First-principles data

Sr3WO6 (space group C2/m), electrons; r2SCAN with spin–orbit coupling; maximum PF/τ at 300 K 13 ×10¹⁰ W/(m K² s); maximum PF/τ at 600 K 30 ×10¹⁰ W/(m K² s); maximum PF/τ at 900 K 38 ×10¹⁰ W/(m K² s)
hexagonal potassium copper telluride KCuTe (space group P63/mmc, hexagonal); r2SCAN+rVV10; calculated minimum direct band gap with spin-orbit coupling 1.00 eV
RbLu(SO4)2 (space group P2/c); r2SCAN; maximum polar-mode LO frequency ω_LO 1300 1/cm
trigonal MgMnSbO6 (space group P-31c, trigonal), evaluated at temperature T = 600 K; r2SCAN+U; frequency at which the normalised accumulated lattice thermal conductivity for 100 nm crystallites reaches 50% 92 1/cm; frequency at which the normalised accumulated lattice thermal conductivity for 100 nm crystallites reaches 90% 246 1/cm